DFT results

CsNaMnF6 (F-43m) / DFT-PBEsol (remark: doubtful) / reciprocal of the direction-averaged inverse hole effective mass 8.001 m_e
BVO4 (I-4), +1.6% strain along the [110] axis, no transverse cell relaxation / DFT-r2SCAN / reciprocal of the direction-averaged inverse hole effective mass 2.174 m_e
BST50 (BaSrTi2O6) (Pm), (001) plane strained biaxially by +2.4% / DFT-PBE (remark: doubtful) / reciprocal of the direction-averaged inverse hole effective mass 1.253 m_e
PbZrO3 (Amm2) / GLLB-SC / reciprocal of the direction-averaged inverse hole effective mass 0.734 m_e
LaCu2AlO4 (C2/m) / DFT-PBEsol (remark: doubtful) / reciprocal of the direction-averaged inverse hole effective mass 3.174 m_e
BaAl2TiO6 (P4/mmm) / DFT-r2SCAN / reciprocal of the direction-averaged inverse hole effective mass 1.726 m_e
KLaHfZrO6 (F-43m) / DFT-PBEsol (remark: doubtful) / reciprocal of the direction-averaged inverse hole effective mass 1.348 m_e
ScIn4Al3N8 (Pm), on the lattice of ScGa4Al3N8 / DFT (LDA) / reciprocal of the direction-averaged inverse hole effective mass 0.737 m_e
ordered Ge2.5Si0.5N4 (Pm), at 10 GPa / DFT-PBE (remark: doubtful) / reciprocal of the direction-averaged inverse hole effective mass 6.413 m_e
BaAl2ZrO6 (Imm2) / DFT-PBEsol / reciprocal of the direction-averaged inverse hole effective mass 1.335 m_e
KSn4P3O12 (R3c) / revTPSS / reciprocal of the direction-averaged inverse hole effective mass 2.191 m_e
ordered Ga0.5Al0.5N (Pmc2_1), -3% strain applied along the [010] axis / DFT-r2SCAN / reciprocal of the direction-averaged inverse hole effective mass 0.679 m_e / strain-induced change in total energy 9.942 meV per atom / tension-positive uniaxial stress -9.631 GPa
GeZrO4 (Pmn2_1) / DFT-r2SCAN / reciprocal of the direction-averaged inverse hole effective mass 1.801 m_e
hexagonal InGaO3 / GLLB-SC / reciprocal of the direction-averaged inverse hole effective mass 1.696 m_e
YScAl2N4 (Pmmm) / DFT-PBEsol / reciprocal of the direction-averaged inverse hole effective mass 0.297 m_e
HfSi2N4 (R3m), on the lattice of GeSi2N4 / DFT-PBEsol / reciprocal of the direction-averaged inverse hole effective mass 0.931 m_e
cinnabar mercury telluride / DFT (LDA) / reciprocal of the direction-averaged inverse hole effective mass 1.309 m_e / Voigt–Reuss–Hill shear modulus 18.15 GPa / Young's modulus (Voigt–Reuss–Hill average) 46.53 GPa / c11 55.00 GPa / c12 17.80 GPa; vs measured: HgTe (F-43m): hole mass 0.5 m_e (density-of-states), shear modulus 14.6 GPa (290 K, Hill average from single-crystal stiffnesses), Young's modulus 39.4 GPa (290 K, Hill average from single-crystal stiffnesses)
Hf3SnO8 (Pmm2) / DFT-PBE (remark: doubtful) / reciprocal of the direction-averaged inverse hole effective mass 1.450 m_e
Ba2MgF6 (P-3m1), lattice fixed to that of Pb2MgF6 / DFT-PBE (remark: doubtful) / reciprocal of the direction-averaged inverse hole effective mass 5.642 m_e
CdHgZn2S4 (P3m1), at 4 GPa / r²SCAN+D3(BJ) / reciprocal of the direction-averaged inverse hole effective mass 0.417 m_e
ordered Rb0.6Na0.4Br (I4/mmm), at 2 GPa / DFT-PBE / reciprocal of the direction-averaged inverse hole effective mass 1.466 m_e
anatase (titanium dioxide) / SCAN / reciprocal of the direction-averaged inverse hole effective mass 1.455 m_e; vs measured: hole mass 0.8 m_e (anatase, 298 K)
InAlO3 (R-3c) / DFT-PBE / reciprocal of the direction-averaged inverse hole effective mass 1.867 m_e
potassium niobate (KNbO3) (P4mm), -0.75% strain applied along the [110] axis / DFT (LDA) (remark: doubtful) / reciprocal of the direction-averaged inverse hole effective mass 1.478 m_e